r2SCAN+rVV10 shifted to the HSE06 gap gives tetragonal CaPb₄Se₅ (I4/mmm) a static index of refraction (electronic only) of 3.69, an electronic part of the relative permittivity (ε_el) of 13.6, a n at 589 nm of 4.79, a long-wavelength Δn of 0.266, a birefringence at 589 nm of 0.453 and a direct absorption edge (α = 1 μm⁻¹) of 1.16 eV.
r2SCAN+rVV10 shifted to the HSE06 gap gives monoclinic C₉H₁₁ClN₆O₂ (P2₁) a static index of refraction (electronic only) of 1.77, an electronic part of the relative permittivity (ε_el) of 3.13, a n at 589 nm of 1.83, a long-wavelength Δn of 0.270, a birefringence at 589 nm of 0.319 and an Abbe number of 14.
r2SCAN+rVV10 shifted to the HSE06 gap predicts that orthorhombic Tl₄AtBr₃ (Cmmm) has a static index of refraction (electronic only) of 2.32, an electronic part of the relative permittivity (ε_el) of 5.37, a n at 589 nm of 2.50, a long-wavelength Δn of 0.007, a birefringence at 589 nm of 0.011 and a direct absorption edge (α = 1 μm⁻¹) of 2.57 eV.
r2SCAN shifted to the HSE06 gap predicts that monoclinic Ca₂BiRhO₆ (P2₁/c) has a static index of refraction (electronic only) of 2.85, an electronic part of the relative permittivity (ε_el) of 8.13, a n at 589 nm of 4.23, a long-wavelength Δn of 0.103, a birefringence at 589 nm of 0.413 and a direct absorption edge (α = 1 μm⁻¹) of 1.56 eV.
r2SCAN shifted to the HSE06 gap predicts that KGeClF2 (P21/m) has a static index of refraction (electronic only) of 1.67, an electronic part of the relative permittivity (ε_el) of 2.79, a n at 589 nm of 1.71, a long-wavelength Δn of 0.253, a birefringence at 589 nm of 0.298 and an Abbe number of 23.
r2SCAN shifted to the HSE06 gap gives LiSr2SiO4F (P21/m) a static index of refraction (electronic only) of 1.68, an electronic part of the relative permittivity (ε_el) of 2.82, a n at 589 nm of 1.69, a long-wavelength Δn of 0.027, a birefringence at 589 nm of 0.028 and an Abbe number of 65.
r2SCAN+rVV10 shifted to the HSE06 gap gives tetragonal NH₄AlCl₄ (I4₁/a) a static index of refraction (electronic only) of 1.61, an electronic part of the relative permittivity (ε_el) of 2.60, a n at 589 nm of 1.63, a long-wavelength Δn of 0.018, a birefringence at 589 nm of 0.019 and an Abbe number of 53.
r2SCAN+rVV10 shifted to the HSE06 gap predicts that monoclinic MgSc₂I₆ (C2/m) has a static index of refraction (electronic only) of 3.30, an electronic part of the relative permittivity (ε_el) of 10.9, a n at 589 nm of 2.33, a long-wavelength Δn of 2.151, a birefringence at 589 nm of 1.225 and a direct absorption edge (α = 1 μm⁻¹) of 0.47 eV.
r2SCAN+rVV10 shifted to the HSE06 gap predicts that orthorhombic BaTb₂Te₄ (Pnma) has a static index of refraction (electronic only) of 2.77, an electronic part of the relative permittivity (ε_el) of 7.66, a n at 589 nm of 3.22, a long-wavelength Δn of 0.068, a birefringence at 589 nm of 0.189 and a direct absorption edge (α = 1 μm⁻¹) of 2.08 eV.
r2SCAN+rVV10 shifted to the HSE06 gap gives NaEuHgSb (F-43m) a static index of refraction (electronic only) of 4.86, an electronic part of the relative permittivity (ε_el) of 23.6, a n at 589 nm of 5.63, a direct absorption edge (α = 1 μm⁻¹) of 0.81 eV, a computed absorption onset relative to the band gap of 0.05 eV and a direct absorption edge (α = 10 μm⁻¹) of 0.89 eV.
r2SCAN+U shifted to the HSE06 gap gives orthorhombic SrMnO₂I (Cmcm) a static index of refraction (electronic only) of 1.96, an electronic part of the relative permittivity (ε_el) of 3.84, a n at 589 nm of 2.01, a long-wavelength Δn of 0.147, a birefringence at 589 nm of 0.162 and an Abbe number of 25.
r2SCAN+rVV10 shifted to the HSE06 gap predicts that orthorhombic NaInTe (Cmcm) has a static index of refraction (electronic only) of 3.80, an electronic part of the relative permittivity (ε_el) of 14.4, a n at 589 nm of 2.77, a long-wavelength Δn of 2.418, a birefringence at 589 nm of 1.809 and a direct absorption edge (α = 1 μm⁻¹) of 0.46 eV.